Simulation summary

Crystal	Method	Shortest distance across the interface [Å]	Interfacial dipole energy [eV]
P2_13 RhSi(110)/R3m RbIO3(11-20) stack	r²SCAN+rVV10	1.74	1.60
Fm-3m NdS(100)/Cmcm BaZnOS(110) stack, coincidence cell 2	r²SCAN+rVV10	2.21	-0.457
Cmcm TiSi2(021)/R3c Ag3AsSe3(11-20) stack	r²SCAN+rVV10	2.27	0.135
P63/mmc Tc(0001) on F-43m LiZnP(110)	r²SCAN+rVV10	2.41	1.65